According to r²SCAN+D3(BJ)-ATM, HfSeTe (C2/m, monoclinic) (remark: doubtful: the average over energy may be far from the value at the Fermi level itself, and can even change the other way) has a DOS near E_F (about ±0.4 eV) of 0.105 states/eV per atom. At the SCAN level, TaSiGe2 (P-4m2) shows a DOS near E_F (about ±0.4 eV) of 0.700 states/eV per atom. At the r²SCAN+SOC level, a neutral Sn-on-Ti antisite (Sn_Ti) in Ti3SnH (Pm-3m, cubic) (35-atom simulation cell) shows a DOS near E_F (about ±0.4 eV) of 0.814 states/eV per atom. At the r²SCAN level, Ir at the Rh position (Ir_Rh) in HfRhNi4 (F-43m, cubic) (1 out of 4) shows a DOS near E_F (about ±0.4 eV) of 1.223 states/eV per atom.